Simulation summary

When an oxygen interstitial in galena (lead monosulfide) in Fm-3m, cubic is calculated with r2SCAN+rVV10, the minimum O–Pb interatomic distance in charge state -2 is 2.30 Å. When O interstitial near the amorphous HfO2/amorphous InGaZnO4 interface (host a-InGaZnO4, depth from interface 2: 4.5 Å, bonded neighbors: 2 O at q = +2, 1 In and 2 Zn at q = -2) is calculated with HSE06 (remark: one site in one model; the glass itself may hold the carrier; the defect moves or rebonds away from this site; not converged with the cell's size; its depth differs with its charge; this method missed its lab check; includes rebonding), the mass-weighted atomic displacement on charge capture or emission, ΔQ (0/-2) is 21.6 amu^½ Å. When B on Al's site next to a vacancy of N in wurtzite AlN in P63mc (charge 0, spin 1/2, about Cs symmetry, nucleus: Al with 4 N at 1.88 to 1.94 Å, 3.01 Å from the atom with the most spin) is calculated with HSE06 (remark: the isotropic part lacks core polarization), the aluminum-27 A-tensor principal value closest to zero is 14.4 MHz, the ²⁷Al principal hyperfine constant Aii (middle in magnitude) is 15.3 MHz and the ²⁷Al principal hyperfine constant Aii (largest in magnitude) is 17.5 MHz. We ran PBEsol on r2SCAN geometries on an extra Ga atom in amorphous W50Si20N30 (relaxed from the largest voids, mean over sites) (remark: the same calculation in r2SCAN missed its lab check; a learned potential made the glass; the glass settled further at some sites; some hops don't start from their lowest state; single hops understate the barrier to diffusion) and found that its single-hop diffusion barrier, easiest hop is 1.78 eV and its solution energy at the easiest hop's saddle against bulk Ga is 2.18 eV. When orthorhombic Ag3Sn in Pmmn, orthorhombic (D0ₐ-type (b < c < a), uniaxial tensile stress along [001]) is calculated with r2SCAN, the E_strain at tensile strain ε = 1% is 0.4 meV per atom, the E_strain at tensile strain ε = 2.5% is 2.2 meV per atom, the E_strain at tensile strain ε = 5% is 8.1 meV per atom, the E_strain at tensile strain ε = 7.5% is 16.7 meV per atom, the E_strain at tensile strain ε = 10% is 26.8 meV per atom and the E_strain at tensile strain ε = 12.5% is 38.8 meV per atom. When the band of the antisymmetric N-H stretch of NH2 bonded to N and Ru (one mode per cell) at the reacting site after the step O-Ru(EtCp)* + N2H4 → O-Ru(NHNH2)* + EtCpH (earlier: Ru(EtCp)(dmpd) binds at O-H and loses dmpd as Hdmpd; dmpd = 2,4-dimethylpentadienyl) on α-cristobalite SiO2(101) with 4.9 single silanols per nm² (1.6 nm² cell) is calculated with r2SCAN+rVV10 (remark: the product may have lower forms), the mean internuclear distance r of the bonds taking part in the stretch is 1.017 Å and the Cartesian spring constant between the bonded atoms along the internuclear axis is 39.5 eV/Å². We ran r2SCAN on HSE06 geometries on the lithium–sulfur complex (Li_Ga–S_N) in GaN (gallium mononitride) (charge +1, spin 1, about Cs symmetry, nucleus: Li with 3 N at 1.88 to 2.13 Å, 1 S at 2.29 Å and 1 Ga at 2.69 Å, part of the defect, 2.12 Å from the atom with the most spin) (remark: rough, as it's sensitive to the k-mesh) and found that its ⁷Li isotropic hyperfine coupling constant is 4.11 MHz and its lithium-7 axial hyperfine parameter (A∥ − a_iso)/2 is 1.81 MHz. When the elementary step CH2C(O)CHC(C)O* + * → CH2C(O)CHCO* + C* on Rh(100) is calculated with RPBE//rev-vdW-DF2, the Ea from the adsorbed reactant is 1.00 eV.